Simulation summary

r2SCAN ΔSCF on r2SCAN+rVV10 geometries gives an N atom (bonded to 2 C and Zr) of intact adsorbed Zr(NEtMe)4 on clean (110) surface of molybdenum (0.65 nm⁻² coverage) (remark: not checked against measurements) an initial-state part of the N 1s shift (relative to N bonded to 2 C and Zr in gaseous Zr(NEtMe)4, after adding the adsorbate-free surface's work function) of 1.63 eV.

r2SCAN ΔSCF on r2SCAN+rVV10 geometries predicts that an N atom (in C5H8N2; bonded to 3 C; one of 2 alike) of reacted 1,3-dimethylimidazol-2-ylidene (turned into C5H8N2O (with O from the slab, with no bond to the surface)) on bare, unpassivated (111) Cu2O (0.81 nm⁻² coverage) (remark: not checked against measurements; another termination may be more stable; the surface is metastable, as it has a lower form; includes a rearrangement of the slab; other products may be lower) has an initial-state part of the N 1s shift (relative to N bonded to 3 C in gaseous IMe) of 1.94 eV.

r2SCAN ΔSCF on r2SCAN+rVV10 geometries gives an N atom (in C7H12HfNO; bonded to 2 C and Hf, and to La of the surface) of the adsorbed product of the step O-Hf(C5H5)(NMe2)2* + H2O → O-Hf(C5H5)(NMe2)(OH)* + HNMe2 (earlier: HfCp(NMe2)3 binds at O-H and loses NMe2 as HNMe2) on hydroxylated hexagonal La2O3(0001) (10.0 OH/nm²) (0.83 nm⁻² coverage) (remark: not checked against measurements; one of several forms of this termination; the surface is metastable, as it has a lower form; the product may have lower forms) an initial-state effect on the N 1s CLBE shift, referenced to N bonded to 2 C and Hf in HfCp(NMe2)3 vapor, mean over 3 such atoms of -0.75 eV.

r2SCAN ΔSCF on r2SCAN+rVV10 geometries gives an N atom (in C6H18N3Ti; bonded to 2 C and Ti; one of 2 alike) of the adsorbed product of the step Ti(NMe2)4 → Ti(NMe2)3* + NMe2* on bare Ni(111) (coverage 1.20 per nm²) (remark: not checked against measurements; the product may have lower forms) an initial-state part of the N 1s shift (relative to N bonded to 2 C and Ti in gaseous Ti(NMe2)4, after adding the adsorbate-free surface's work function) of 1.83 eV.

r2SCAN ΔSCF on r2SCAN+rVV10 geometries predicts that an N atom (bonded to 2 C and Ti; one of 2 alike) of intact adsorbed Ti(NMe2)4 on clean (111) surface of aluminum (0.91 nm⁻² coverage) (remark: not checked against measurements; partly dissociated, with a bond stretched by over 18%) has an initial-state part of the N 1s shift (relative to N bonded to 2 C and Ti in gaseous Ti(NMe2)4, after adding the adsorbate-free surface's work function) of 1.55 eV.